1. Ti-Mo-Re compound TiMoRe2 (Fm-3m, #225), -3% (110) biaxial strain: PET-OMat-S (machine-learned potential) strain energy per atom 44.75 meV/atom, average in-plane stress (σxx + σyy)/2 (tensile > 0) -16.56 GPa
2. Ge7Sn (P3m1, #156), +2% (0001) biaxial strain: r2SCAN+rVV10 strain energy per atom 9.482 meV/atom, average in-plane stress (σxx + σyy)/2 (tensile > 0) 3.018 GPa
3. rutile SnO2 (P42/mnm), +1% biaxial strain in the (110) plane: r2SCAN strain energy per atom 4.020 meV/atom, average in-plane stress (σxx + σyy)/2 (tensile > 0) 5.211 GPa
4. CoNi2Cu2 (R3m), +1.5% biaxial strain in the (0001) plane, other dimensions held: MACE-MPA-0 (machine-learned potential) strain energy per atom 6.243 meV/atom, average in-plane stress (σxx + σyy)/2 (tensile > 0) 5.654 GPa
5. lead cadmium tin telluride PbCdSnTe3 (Cm, #8), ε = +4.5% along [100], all other strain components zero: PET-OMat-S (machine-learned potential) strain energy per atom 4.288 meV/atom, uniaxial normal stress (compression negative) 0.890 GPa
6. R8 Si (R-3, #148), +1% (0001) biaxial strain: SCC-DFTB (tight binding) strain energy per atom 2.317 meV/atom, average in-plane stress (σxx + σyy)/2 (tensile > 0) 2.026 GPa
7. Ba2ZrSnO6 (P4/mmm), -2% uniaxial strain along [001]: PBEsol strain energy per atom 5.321 meV/atom, uniaxial normal stress (compression negative) -5.870 GPa
8. wurtzite GaP (P63mc, #186), +3.6% [11-20]/[0001] shear strain: GFN1-xTB (tight binding) strain energy per atom 2.894 meV/atom, shearing stress 1.151 GPa
9. titanium vanadium silicide TiV4Si3 (I4/mcm, #140), +1.5% (001) biaxial strain: r2SCAN strain energy per atom 7.468 meV/atom, average in-plane stress (σxx + σyy)/2 (tensile > 0) 6.166 GPa
10. CuP2BiSe6 (P-31c, #163), +1.5% axial strain in the [11-20] direction: PBE+D3(BJ) strain energy per atom 0.797 meV/atom, uniaxial normal stress (compression negative) 0.760 GPa
11. SnSiO4 (Cmmm, #65), +2.4% (010) biaxial strain: revTPSS strain energy per atom 22.85 meV/atom, average in-plane stress (σxx + σyy)/2 (tensile > 0) 15.47 GPa
12. Fe-Co-Ni compound Fe5Co2Ni3 (P4/mmm, #123), +1.12% [001]/[110] shear strain: EAM (force field) strain energy per atom 0.435 meV/atom, shearing stress 1.094 GPa
13. B4 ZnO, -1.5% (0001) biaxial strain: WC strain energy per atom 3.950 meV/atom, average in-plane stress (σxx + σyy)/2 (tensile > 0) -3.225 GPa
14. Co-Pt-Ni-Cu compound CoPt3Ni2Cu6 (Pmm2, #25), -2.4% (100) biaxial strain: PBEsol (remark: doubtful) strain energy per atom 13.09 meV/atom
15. Ge3Sn2SiN8 (Pm, #6), ε = +3% along [100], all other strain components zero: PET-OMat-S (machine-learned potential) strain energy per atom 8.385 meV/atom, uniaxial normal stress (compression negative) 6.527 GPa
16. Ga2PAs (Pmn21), +2% biaxial strain in the (001) plane: PET-OMat-S (machine-learned potential) strain energy per atom 5.958 meV/atom, average in-plane stress (σxx + σyy)/2 (tensile > 0) 2.097 GPa
17. TiO2 (Pnma), +3% biaxial strain in the (001) plane: PET-OMat-S (machine-learned potential) strain energy per atom 5.501 meV/atom, average in-plane stress (σxx + σyy)/2 (tensile > 0) 2.087 GPa
18. gallium aluminum nitride GaAlN2 (P3m1, #156), +3% biaxial (0001) strain at constant perpendicular cell length: PET-OMAD-S (machine-learned potential) strain energy per atom 27.49 meV/atom, average in-plane stress (σxx + σyy)/2 (tensile > 0) 12.55 GPa
19. Ge2Sb2Se5 (Cm, #8), +0.8% (010) biaxial strain: MACE-MPA-0 (machine-learned potential) strain energy per atom 7.844 meV/atom, average in-plane stress (σxx + σyy)/2 (tensile > 0) 0.755 GPa
20. gallium aluminum phosphide GaAlP2 (P-4m2, #115), ε = +3% along [100], all other strain components zero: rev-vdW-DF2 strain energy per atom 8.746 meV/atom, uniaxial normal stress (compression negative) 4.341 GPa
21. europium germanide EuGe2 (P6/mmm, #191), +3% (0001) biaxial strain: PET-OMat-S (machine-learned potential) strain energy per atom 14.75 meV/atom, average in-plane stress (σxx + σyy)/2 (tensile > 0) 3.271 GPa
22. HfSiC2 (R3m), +1% biaxial strain in the (0001) plane: rev-vdW-DF2 strain energy per atom 2.628 meV/atom, average in-plane stress (σxx + σyy)/2 (tensile > 0) 3.130 GPa
23. Zn2SSe (P-4m2, #115), +1.6% (110) biaxial strain: PET-OMat-S+D3(BJ) (machine-learned potential) strain energy per atom 2.605 meV/atom, average in-plane stress (σxx + σyy)/2 (tensile > 0) 1.237 GPa
24. Co3NiSi4 (R3), -3% uniaxial strain along [1-100]: GFN1-xTB (tight binding) strain energy per atom 5.432 meV/atom, uniaxial normal stress (compression negative) -4.824 GPa